DFT results

Crystal & Symmetry & Case & experiment & Theory & Remark & E_vac − E_F [eV] \\
\hline
gallium monophosphide & - & (110) thin film, ca. 10 Å thick, outermost phosphorus exchanged for antimony & - & PBEsol & - & 4.07 \\
WSSe & - & P substituting for Se in a sheet, 1 in 12 & - & rSCAN & doubtful & 6.10 \\
hexagonal niobium(IV) selenide & P63/mmc, #194 & 2D sheet, layer count 1 & - & PBE+D3(BJ) & - & 4.92 \\
FeCoNi2 & Pmmm & (110) surface, 4.0 Å film & - & PBEsol & - & 5.21 \\
tetragonal CoFeCeP2 & I-4m2, #119 & (100) surface, 7.5 Å thin film & - & PBE & doubtful & 4.04 \\
rhombohedral PtNi & R-3m, #166 & (10-10) surface, 3.9 Å thin film & - & PBE & - & 5.22 \\
Nb2C & Pnma & (100) surface, 16.3 Å film & - & PBE & - & 3.30 \\
hexagonal Co3Fe & P-6m2, #187 & (11-20) surface, 3.7 Å thin film & - & PBEsol & - & 4.38 \\
TaSiC2 & - & (11-20) thin film, thickness ≈ 10 Å, indices referred to the ordered cell, Zr substituted for the outermost Ta & - & PBEsol & - & 3.07 \\
MoPI & P63mc & sheet, 4 layers & - & LDA & doubtful & 3.69 \\
trigonal PtSeTe & P3m1, #156 & (11-20) surface, 9.8 Å thin film & - & LDA & - & 4.98 \\
Ni & Fm-3m & (001) surface, 8.7 Å film & work function 5.22 eV ((001) face) & PBEsol & - & 5.07 \\